First-principles data

[DFT-LDA] rock-salt TaC (Fm-3m): DOS within ~0.2 eV of E_F = 0.325 states/eV per atom, mean magnitude of the group velocity on the Fermi surface = 9.344 10⁵ m/s
[DFT (PBEsol)] Ga₂GeTe₄, nanosheet: DOS within ~0.2 eV of E_F = 0.260 states/eV per atom
[r²SCAN+D3(BJ)] body-centered cubic elemental tantalum: DOS within ~0.2 eV of E_F = 1.233 states/eV per atom, mean magnitude of the group velocity on the Fermi surface = 6.292 10⁵ m/s, isotropic shear modulus μ (Hill approximation) = 73.40 GPa, polycrystalline Young's modulus (Hill) = 197.0 GPa, c11 = 289.7 GPa, c12 = 166.8 GPa; vs measured: shear modulus = 68.9 GPa, Young's modulus = 186 GPa (bulk), C11 = 260.23 GPa (cubic, single crystal, 298 K), C12 = 161 GPa (bcc, single crystal, 298 K)
[SCAN] ordered W₁.₅Mo₀.₅Ru (Amm2): DOS within ~0.2 eV of E_F = 0.745 states/eV per atom
[DFT (r2SCAN)] PtAl4 (Ccce): DOS within ~0.2 eV of E_F = 0.332 states/eV per atom
[PBE+D3(BJ)] zirconium(III) chloride (P6₃/mcm), -2.4% biaxial strain parallel to (101̄0) (remark: doubtful: the average over energy may be far from the value at the Fermi level itself, and can even change the other way): DOS within ~0.2 eV of E_F = 0.367 states/eV per atom
[WC] CoPtSi₂ (Pmn2₁): DOS within ~0.2 eV of E_F = 0.225 states/eV per atom
[optB88-vdW] Ga₂NP (P6̄m2), using the Al₂NP cell parameters (remark: doubtful): DOS within ~0.2 eV of E_F = 0.083 states/eV per atom
[DFT-LDA] Cu₃Sn (P6₃/mmc), -3% biaxial strain parallel to (0001): DOS within ~0.2 eV of E_F = 0.262 states/eV per atom, direction-averaged in-plane stress σ_ip (positive for tension) = -6.736 GPa
[DFT (PBE)] CSiZr₂ (R3̄m): DOS within ~0.2 eV of E_F = 0.356 states/eV per atom, mean magnitude of the group velocity on the Fermi surface = 5.636 10⁵ m/s
[DFT-LDA] InVS2Se2 (Cm), +2.25% uniaxial strain along [001]: DOS within ~0.2 eV of E_F = 0.326 states/eV per atom, electron spin polarization in an energy window around E_F = 50.04 %, maximum atom-resolved spin moment = 2.005 Bohr magnetons
[DFT (PBEsol)] BiSe (P21/c): DOS within ~0.2 eV of E_F = 0.345 states/eV per atom
[MS2] KLaO₆Ru₂ (P4/mmm): DOS within ~0.2 eV of E_F = 0.504 states/eV per atom, electron spin polarization in an energy window around E_F = 5.93 %, maximum atom-resolved spin moment = 1.142 Bohr magnetons
[DFT (r2SCAN)] CuTi (R3̄m), using the TiAl cell parameters: DOS within ~0.2 eV of E_F = 1.514 states/eV per atom
[WC] PdZn₃ (P6̄m2): DOS within ~0.2 eV of E_F = 0.319 states/eV per atom, mean magnitude of the group velocity on the Fermi surface = 7.969 10⁵ m/s
[rev-vdW-DF2] ScBN2 (P-6m2): DOS within ~0.2 eV of E_F = 0.454 states/eV per atom